| crystal | space group | case | theory | remark | result |
|---|---|---|---|---|---|
| diamond cubic Si | Fd-3m | Al on Si's site next to Pt on Si's site, net spin 0 μB at charge +1 and 1 μB at charge 0 | HISS | such values missed their lab check | E_em^vert (e⁻ capture, initial q = +1) 0.83 eV; vertical electron photoionization energy of the defect in charge state 0 1.17 eV; E_em for hole capture at q = 0 (vertical, if radiative) 0.25 eV; Franck-Condon photoionization energy for hole release from charge +1 0.59 eV |
| bixbyite Y₂O₃ | - | Bi_Y, charge -1, spin 1/2, on the Y site with 6 O at a mean 2.28 Å, about C3 symmetry, nucleus: O with 4 Y at 2.25 to 2.33 Å, 4.44 Å from the atom with the most spin, mean of 3 alike | hybrid DFT (HSE06) | this charge is never the stable one | ¹⁷O principal hyperfine coupling constant (smallest in magnitude) -0.60 MHz; oxygen-17 hyperfine interaction tensor eigenvalue with the middle absolute value -0.63 MHz; largest-magnitude principal value of the ¹⁷O hyperfine tensor -1.32 MHz; core-polarisation term of the isotropic ¹⁷O HFCC 0.10 MHz |
| adsorbate-free amorphous InGaZnO₄ | - | reaction Si2Cl6 → SiCl3* + SiCl3* (dissociative adsorption; SiCl3 = trichlorosilyl), 1.16 nm² supercell | rev-vdW-DF2//r2SCAN+rVV10 | r2SCAN+rVV10 missed its lab check on barriers; a barrierless path may exist; one patch of a glass that a learned potential made | ΔE‡ relative to the adsorbed reactants 0.04 eV; barrier height measured from the separated reactants -0.80 eV; reverse barrier 1.72 eV; overall barrier height, max(E_j − E_i) over all states i and later states j 0.04 eV |
| amorphous Ga-Zn oxide (Ga:Zn = 1:2) | - | O atom (bonded to 2 Ga and 1 Zn at 1.87 to 1.90 Å), defect-free, quenched sample 5 | r2SCAN with semicore states | such values missed their lab check; a learned potential made the glass | C_Q (e²qQ/h) of ¹⁷O 4.56 MHz |